TASK run on oxygen vacancy near the a-Al₂O₃/a-SiO₂ interface, distance to interface 1 = 2.6 Å, in a-Al₂O₃, Al coordination number 3 (remark: one site in one model; the same calculation in HSE06 missed its lab check) finished: transition level above valence band of amorphous Al2O3 (+1/0) = 3.44 eV